Calculated properties

tetragonal Tl2SbBi [P-4m2]
functional: PET-OMAD-S (machine-learned potential)
formation energy: 0.2 eV/atom

tetragonal MgPb2S2Se [I4mm]
functional: PET-OMAD-S (machine-learned potential)
formation energy: -0.8 eV/atom